Simulation summary

When the gas-phase reaction HMe-amd → CH3NC(CH3)NCH2 + H2 (HMe-amd: N,N'-dimethylacetamidine) is calculated with optB88-vdW//PBE0-D3(BJ) (remark: not checked against measurements), the molar reaction enthalpy at 298 K is 118.1 kJ mol⁻¹.
We ran transition-state theory on optB88-vdW//r²SCAN+rVV10 on the reaction O-H* + Mo(PhEt)2 → O-Mo(PhEt)(PhEt·H)* (Mo(PhEt)2 = bis(ethylbenzene)molybdenum) at a full inhibitor layer of acetic acid (bound by AcOH + OH* → C2H3O2* + H2O; 3.4 per nm²), less one molecule per cell, on amorphous SiO2 with 4.1 OH per nm² (1.45 nm² cell, gas at 10 Pa) (remark: not checked against measurements; a structure isn't fully relaxed; an unconfirmed saddle; one patch of a glass that a learned potential made; the slab has a lower form; with estimated vibrations) and found that its log10 of the rate constant from the adsorbed state in s⁻¹ at 250 °C is -5.1.
When the aqueous cleavage of the Ga-O bond of Ga(OH)2(H2O)-OZn(OH)(H2O)2 (a cluster model of an oxide of In, Ga, Zn or Sn, such as IGZO or ITO) by HF with H3O⁺ (with 3 extra waters treated explicitly, 1 mol L⁻¹ preassembled etchant, metal first coordinates the incoming group) is calculated with LC-ωPBE-D3(BJ)/SMD//B3LYP-D4 (remark: this method missed its lab check; the metal has fewer neighbors than in many solids, so may react far more easily than its film; the metal may hold too few waters; ωB97M-V's barriers on metals are below measured ones; forms with a further bridge, which can be much lower, were left out), the largest free energy barrier at 25 °C measured from the reactants or any preceding minimum is 61.7 kJ mol⁻¹ and the log10 of the Eyring rate constant per bond (s⁻¹) at 25 °C and 1 M preassociated etchant is 2.0.
We ran B2GP-PLYP-D3(BJ)//ωB97X-D3(BJ) on the gas-phase dissociation AlEtCl → AlEt + Cl (remark: not checked against measurements) and found that its ΔE_diss(0 K) is 3.67 eV.
When initially bare Si0.5Ge0.5(100), with buckled dimers (p(2×2)), after adsorbing 13.1 F per nm² (1.23 nm² cell) is calculated with rev-vdW-DF2//r²SCAN+rVV10 (remark: a rebuilt layer, which a real surface needn't reach; one random arrangement of the alloy; r2SCAN+rVV10 missed its lab check on level shifts), the ΔV_vac relative to the unmodified surface, referenced to the bulk-like potential in the slab interior is 1.28 eV.
We ran transition-state theory on r²SCAN+rVV10 on the reaction SiMe3(NMe2) → SiMe3* + NMe2* (SiMe3(NMe2) = (dimethylamino)trimethylsilane) on amorphous MoO3 slab with a surface OH density of 4.1 per nm², modeling the native oxide on molybdenum (surface cell area 1.46 nm², p = 10 Pa) (remark: this method missed its lab check on sticking probabilities; a lower, reacted state exists; an electron probably moves on adsorption; one patch of a glass that a learned potential made; the adsorbed molecule is an ion; with estimated vibrations) and found that its log10(A / s⁻¹) for the reaction from the adsorbed state at 250 °C is 10.6 and its log10 of the rate constant from the adsorbed state in s⁻¹ at 250 °C is -0.4.
We ran ωB97M-V/SMD//B3LYP-D4 on the intermediate in the aqueous cleavage of the Ga-N bond of [Ga(OH)3-NH2]⁻ (a cluster model of GaN in an alkali) by H2O2 (keeping its O-O bond) (3 further explicit waters, etchant at 1 mol/L, a path on which the metal first binds the new group; at this point: with the bond whole and a new group other than water on the metal) and found that its Ga-N WBO (bond to leaving group) is 0.37, its IAO charge on the central Ga atom is 1.26 e and its IAO atomic charge on the departing N atom is -0.77 e.
When the aqueous half-reaction [SnCl4(H2O)2] + 2 e⁻ ⇌ [SnCl4]²⁻ + 2 H2O is calculated with ωB97M-V/SMD//B3LYP-D4 with 12 explicit outer waters (remark: the method's mean absolute error on like measurements is 0.19 V; a species may have a lower form), the standard electrode potential vs SHE is -0.01 V.
When gaseous SiClI3 (name: chlorotriiodosilane) is calculated with ωB97X-D3(BJ), the internuclear separation R(Si–Cl) is 2.032 Å, the silicon–iodine distance (centre to ligand) is 2.395 Å, the angle between the Si–Cl and Si–I bonds is 109 degrees and the θ_I-Si-I is 110 degrees.
We ran PBE0-D3(BJ)//ωB97X-D3(BJ) on the gas-phase dissociative ionization e⁻ + GaCl2(StBu) → GaCl(StBu)⁺ + Cl + 2 e⁻ (remark: not checked against measurements) and found that its thermodynamic threshold (T = 0 K) is 11.16 eV.
We ran scalar-relativistic CCSD(T) on a neutral Ne atom interacting with a neutral Pb atom in vacuum (lowest electronic state found, relative to the separated-atom limit) (remark: not checked against measurements; lacks spin-orbit coupling, which matters here) and found that its interaction energy ΔE_int at 2.6 Å is 0.112 eV and its interaction energy ΔE_int at 2.8 Å is 0.032 eV.
We ran HSE06-D3(BJ)//r²SCAN+rVV10 on HfCl4 adsorbed on a full inhibitor layer of benzoic acid (bound by PhCOOH + NH2* → C7H5O2* + NH3; 4.3 per nm²), less one molecule per cell, on a-Si3N4 with 4.3 NH2/nm² and 4.3 NH/nm² (A = 1.16 nm² per cell) (remark: not checked against measurements; one patch of a glass that a learned potential made; the slab has a lower form) and found that its molecular E_ads, negative for exothermic adsorption is -0.76 eV.
When a Zn atom (bonded to 3 O; to 4 O without the defect; 3.23 Å from the defect) at an O vacancy holding two H (charge +2; as one H on metal and a hydroxyl; the missing O was bonded to 2 Ga and 2 Zn; nearest metals Ga at 1.8 Å, Zn at 2.2 Å, Ga at 2.3 Å, Zn at 2.5 Å and Ga at 3.2 Å) in amorphous oxide of Ga and Zn in the atomic ratio 5:1 is calculated with LAK on r²SCAN geometries (remark: such values missed their lab check; a learned potential made the glass), the electric quadrupole interaction constant C_Q(⁶⁷Zn) is 46.5 MHz.
When bis(ethylcyclopentadienyl)ruthenium adsorbed on a full inhibitor layer of (dimethylamino)trimethylsilane (bound by SiMe3(NMe2) + H* → SiC3H9* + C2H7N; 2.5 per nm²), less one molecule per cell, on model ruthenium native oxide, disordered RuO2 on Ru(0001), OH density 3.8 per nm² (surface cell area 1.57 nm², p = 10 Pa) is calculated with transition-state theory on rev-vdW-DF2//r²SCAN+rVV10 (remark: not checked against measurements; its electronic state is in doubt; one patch of a glass that a learned potential made; with estimated vibrations), the log10 θeq of the intact molecule at 250 °C, neglecting reactions is -7.9.
We ran rev-vdW-DF2//r²SCAN+rVV10 on an inhibitor layer of pentanenitrile (bound by BuCN → C5H8N* + ½ H2) on clean Ru(0001) surface (A = 1.57 nm² per cell) (remark: r2SCAN+rVV10 missed its lab check on layers' densities and losses) and found that its coverage at saturation, defined by site exhaustion or by further molecules gaining over 1.4 eV less than the first is 2.5 molecules per nm².
When a Li substitutional on Ga in gallium nitride GaN (charge +1, spin 3/2, about Cs symmetry, nucleus: Li with 4 N at 1.95 to 2.20 Å, part of the defect, 2.13 Å from the atom with the most spin) is calculated with HSE (remark: a lower, rearranged state exists; the ground state is unsure), the ⁷Li Fermi contact coupling A_iso is -2.53 MHz, the b(⁷Li) in A∥ = a + 2b is -0.70 MHz, the e²qQ/h for ⁷Li is 0.21 MHz, the asymmetry parameter η is 0.08, the net spin within the atom's Voronoi cell is 0.112 electrons and the atomic s spin population ρs (PAW sphere) is -0.001 electrons.
We ran LAK on r²SCAN geometries on an O atom (of a hydroxyl; neighbours Zn at 2.00 Å (which has 4 O), Zn at 2.04 Å (4 O), In at 2.39 Å (6 O); H at 0.967 Å; 0.97 Å from the defect) at an O vacancy holding two H (charge +2; as one H on metal and a hydroxyl; the missing O was bonded to 2 In and 2 Zn; nearest metals In at 2.0 Å, Zn at 2.5 Å, In at 2.8 Å, Zn at 3.1 Å and Zn at 3.5 Å) in amorphous oxide with a metal composition of In:Ga:Zn = 1:1:2 (remark: such values missed their lab check; a learned potential made the glass) and found that its ¹⁷O quadrupole coupling C_Q (eQV_zz/h) is -6.57 MHz and its electric field gradient asymmetry parameter is 0.17.
When the gas-phase ion-pair formation e⁻ + SnH2(NH2) → SnH2⁺ (as loosely held pieces) + NH2⁻ + e⁻ is calculated with PBE0-D3(BJ)//ωB97X-D3(BJ) (remark: not checked against measurements), the thermodynamic threshold (T = 0 K) is 9.32 eV.
When atomic Si adsorbed on Si-terminated PtSi(011) (axes b < a < c) is calculated with rev-vdW-DF2, the q_Bader(ads) is 0.37 e, the ΔΦ (after minus before adsorption) at one adsorbate per 1.58 nm² is -0.11 eV and the maximum harmonic vibrational wavenumber of the adsorbate is 273 cm-1.
We ran rev-vdW-DF2 on the reaction H2* → 2 H* on Mo(110) precovered with 1.1 PhEt per nm² (1.75 nm² cell, PhEt: ethylbenzene) (remark: this method missed its lab check on clean surfaces' barriers; it may split as it lands) and found that its forward activation barrier from the adsorbed reactant is 0.06 eV.
When a Zn atom (neighbours O at 2.00, 2.04, 2.09, 2.11 and 2.37 Å; H at 1.74 Å; nearest metal Zn at 2.78 Å; 1.74 Å from the defect) at interstitial H (charge 0; as H on metal; nearest metals Zn at 1.7 Å, Zn at 1.8 Å, Zn at 2.8 Å, Zn at 2.9 Å and In at 2.9 Å) in amorphous oxide of In and Zn in the atomic ratio 1:3 is calculated with LAK on r²SCAN geometries (remark: a learned potential made the glass; the structure isn't a minimum in HSE06; the isotropic part lacks core polarization; this form is never the stable one in HSE06), the ⁶⁷Zn Fermi contact coupling constant is -44.1 MHz, the ⁶⁷Zn hyperfine coupling Axx (smallest-magnitude principal value) is -27.9 MHz, the intermediate-magnitude principal component of the zinc-67 hyperfine interaction is -43.7 MHz and the ⁶⁷Zn HFC tensor principal value of greatest magnitude is -60.5 MHz.
We ran PBE0-D3(BJ) on gaseous Ta(OH)4 and found that its dipole moment of the molecule, μ is 0.03 D, its HOMO energy, E_HOMO is -4.79 eV, its calculated E_gap (HOMO-LUMO) is 3.50 eV, its zero-point energy (ZPE) is 135.4 kJ mol⁻¹, its standard absolute molar entropy, 298 K is 387 J/(mol K) and its strongest IR band position (harmonic) is 3970 cm-1.
When the complex formed by a vacant N site and a Zn substitutional on Al in aluminum nitride AlN (charge 0, atom: Zn with 3 N at 2.02 Å, part of the defect) is calculated with PBEsol ΔSCF on r²SCAN geometries (remark: such values missed their lab check, which had only other elements), the ΔEB(Zn 2p) relative to Zn_Al (q = -1) is 0.94 eV.
We ran HSE06 on r²SCAN geometries on an O atom (bonded to 2 In and 1 Ga; 3.12 Å from the defect) at interstitial H (charge -1; as a hydroxyl; nearest metals Zn at 2.3 Å, Ga at 2.5 Å, In at 2.5 Å, Zn at 2.7 Å and Ga at 2.8 Å) in amorphous oxide with a metal composition of In:Ga:Zn = 4:1:1 (remark: such values missed their lab check; a learned potential made the glass; it may ionize in a larger cell; metals trap two of the electrons, and in HSE06 such forms are almost never as stable as charge +1) and found that its ¹⁷O quadrupole coupling C_Q (eQV_zz/h) is 4.02 MHz.
We ran PBE0-D3(BJ) on r²SCAN+rVV10 geometries on the reaction Ti-O + H2 → Ti-H + H-O of one molecule with one Ti-O bond in amorphous TiO2 (at one 2.22 Å bond picked as typical, with the attacked Ti bonded to 6 O, and the leaving O to 4 Ti at angles of 101°, 109° and 141° to the bond) (remark: barely checked against measurements; a learned potential made the glass; other bonds change too; probably about 0.2 eV too low, to judge by coupled cluster on molecules; the search is unsure in glasses with a metal; reducing the cations instead may be far more favourable; includes a lasting rearrangement of the glass) and found that its relative TS energy ΔETS (w.r.t. the gas-phase reactant and guest-free glass) is 2.00 eV.
When Ni grain-boundary diffusion in fcc Cu along the Σ5 (210)[001] symmetric tilt boundary is calculated with RPBE (remark: the same calculation in r2SCAN missed its lab check), the activation energy for diffusion along [1-20] (including any defect formation energy) is 0.81 eV.
When the aqueous cleavage of the B-O bond of B(OH)2-OPO(OH)2 (a cluster model of borophosphosilicate glass) by water (neat H₂O, associative path, 3 added explicit H₂O) is calculated with ωB97M-V/SMD//B3LYP-D4 (remark: this method missed its lab check), the largest free energy barrier at 25 °C measured from the reactants or any preceding minimum is 20.7 kJ mol⁻¹ and the log10(k_Eyring/s⁻¹) per bond at 25 °C in pure water is 9.2.
We ran r²SCAN on an In atom (neighbours O at 2.09, 2.10, 2.22, 2.42 and 2.47 Å; nearest metal Zn at 3.14 Å; 2.26 Å from the defect) with the most spin in its sphere at an O vacancy (charge +1; the missing O was bonded to 1 In, 1 Ga and 1 Zn; nearest metals In at 2.3 Å, Zn at 2.3 Å, Ga at 2.6 Å, Zn at 3.2 Å and Ga at 3.6 Å) in amorphous In-Ga-Zn oxide (In:Ga:Zn = 1:3:2) (remark: a learned potential made the glass; it may ionize in a larger cell; this form is never the stable one in HSE06) and found that its s contribution to the local spin moment in the PAW sphere is 0.073 electrons, its np↑ − np↓ within the atomic PAW sphere is 0.048 electrons and its net spin of d character in the atom's projector augmented-wave sphere is 0.013 electrons.
When the aqueous reaction in which water splits the Si-O bond of the Ga-silicate cluster Si(OH)3-OGa(OH)2(H2O) (neat H₂O, associative path, 3 added explicit H₂O) is calculated with ωB97M-V/SMD//B3LYP-D4 (remark: this method missed its lab check; includes the metal's uptake of water; the metal may hold too few waters; forms with a further bridge, which can be much lower, were left out), the electronic energy of the product complex relative to the isolated reactants is -56.0 kJ mol⁻¹.
When the reaction O-H* + Ru(EtCp)2 → O-Ru(EtCp)* + EtCpH (Ru(EtCp)2 = bis(ethylcyclopentadienyl)ruthenium) at a full inhibitor layer of aniline (bound by aniline + OH* → C6H6N* + H2O; 3.9 per nm²), less one molecule per cell, on amorphous Ta2O5 with 4.7 OH per nm² (1.27 nm² cell, gas at 10 Pa) is calculated with transition-state theory on rev-vdW-DF2//r²SCAN+rVV10 (remark: not checked against measurements; from a constrained structure, not a true saddle; one patch of a glass that a learned potential made; the slab has a lower form; with estimated vibrations), the log10 of the rate constant of the reverse reaction in s⁻¹ at 250 °C is 12.8.
When the reaction O-H* + HfCp2Cl2 → O-Hf(C5H5)Cl2* + CpH (HfCp2Cl2 = dichlorobis(cyclopentadienyl)hafnium) at a full inhibitor layer of (dimethylamino)trimethylsilane (bound by SiMe3(NMe2) + H* → SiC3H9* + C2H7N; 2.5 per nm²) on a-HfO2 slab with 6.7 surface OH per nm² (surface cell area 1.19 nm², p = 10 Pa) is calculated with transition-state theory on rev-vdW-DF2//r²SCAN+rVV10 (remark: not checked against measurements; from a constrained structure, not a true saddle; one patch of a glass that a learned potential made; with estimated vibrations), the log10 of the rate constant from the adsorbed state in s⁻¹ at 250 °C is -16.0.
When the reaction Al(N(CH3)2)2* + CuI* → Al(N(CH3)2)2I* + Cu* on Al-terminated θ-CuAl2(001) is calculated with optB88-vdW//rev-vdW-DF2 (remark: the same calculation in rev-vdW-DF2 missed its lab check), the Ea relative to separately adsorbed reactants is 0.52 eV.